Compound & Case & Theory & Remark & Change in work of separation per solute atom (Rice-Wang model, solute left on the graphene surface, negative for embrittlement) [eV] \\
\hline
W at the coincidence interface of Rh(111) with two sheets of graphene & one solute atom per 0.81 nm², matched at 13:16 surface cells, rotated by 13.9°, graphene strained by -1.6% and -1.6% & rev-vdW-DF2 & the same calculation in r2SCAN missed its lab check; an idealized interface, with no sites tried inside the graphene & 9.60 \\